Calculated properties

compound  space group  theory  remark  result
Hf3Zr3PdSb2  P-62m  mBEEF  doubtful: it includes the strain energy of another functional's geometry  ΔE_f -0.69 eV atom⁻¹
Mn2AlGa  P4/mmm  WC  -  total magnetic moment per atom 1.23 Bohr magnetons per atom